Calculated properties

When C<sub>5</sub>Nb<sub>3</sub>Ta<sub>2</sub> [C2/m] is calculated with PBEsol, the volume per atom is 11 Å³ per atom. When In<sub>2</sub>N<sub>7</sub>Sc<sub>5</sub> [C2/m] (C2/m atomic arrangement with 33% mixed pairs) is calculated with r²SCAN, the volume per atom is 12 Å³ per atom. When Bi<sub>4</sub>S<sub>3</sub>Te<sub>3</sub> [C2/m] (at 3 gigapascals) is calculated with PBE+D3(BJ), the volume per atom is 28 Å³ per atom. When a two-dimensional crystal of GaTe is calculated with PBEsol, the unit-cell parameter a is 4.065 Å, the unit-cell parameter b is 23.46 Å, the average nearest-neighbor distance ⟨d<sub>NN</sub>⟩ is 2.545 Å, the vertical height h between the lowest and highest atoms is 5.455 Å, the shortest bond length from Ga to its first coordination sphere is 2.433 Å and the maximum first-shell bond length around gallium is 2.679 Å. When a two-dimensional crystal of HfTe<sub>4</sub>W (+0.5% equibiaxial in-plane strain) is calculated with SCAN, the calculated bandgap energy is 0.0 eV. When monoclinic WO3 [P21/c] is calculated with PBE, the shortest bond length from O to its first coordination sphere is 1.787 Å and the maximum first-shell bond length around oxygen is 1.965 Å. We ran PBE on GaN<sub>2</sub>Y [P3m1] (remark: doubtful) and found that its average electronic part of the relative permittivity is 7.484 and its long-wavelength index of refraction (isotropic average) is 2.736. When CaAu5 [F-43m] is calculated with PBEsol, the volume per atom is 19 Å³ per atom. When CrN<sub>2</sub>W [Pmm2] is calculated with r²SCAN, the volume per atom is 9 Å³ per atom. When Cd<sub>3</sub>FeMnO<sub>5</sub> [Cm] is calculated with r²SCAN, the maximum atom-resolved spin moment is 4.510 μB. We ran MS2 on CN<sub>2</sub>NbW<sub>2</sub> [Pm] and found that its calculated bandgap energy is 0.0 eV. When Sr2RuSnO6 [Fm-3m] is calculated with MACE-MPA-0 (machine-learned potential), the Hill shear modulus is 69.91 GPa, the VRH-averaged elastic modulus E is 180.7 GPa, the stiffness matrix element C11 is 257.0 GPa, the stiffness matrix element C12 is 88.78 GPa, the stiffness matrix element C44 is 61.77 GPa and the ν<sub>VRH</sub> is 0.292. When Ba2H3NSe6 [P-62m] is calculated with PBE (remark: doubtful: the gap is so narrow that the bands may be inverted), the CBM effective mass is 0.50 m_0. When Al<sub>4</sub>As<sub>3</sub>P [R3m] is calculated with PBE, the stiffness matrix element C13 is 35.19 GPa, the stiffness matrix element C33 is 142.4 GPa, the stiffness matrix element C44 is 36.70 GPa, the ν<sub>VRH</sub> is 0.255, the empirical Vickers hardness estimate is 6.274 GPa and the polycrystalline longitudinal sound velocity is 6.182 km/s. When C<sub>2</sub>GeSi<sub>3</sub> [P3m1] is calculated with PBE, the unit-cell parameter a is 3.249 Å, the lattice parameter c is 8.685 Å, the theoretical density is 3.783 g/cm³ and the average nearest-neighbor distance ⟨d<sub>NN</sub>⟩ is 1.980 Å. We ran PBEsol on Hg<sub>5</sub>Se<sub>4</sub>Te [I-4m2] (+1.5% axial strain along [100] at fixed cross-section) and found that its calculated bandgap energy is 0.0 eV.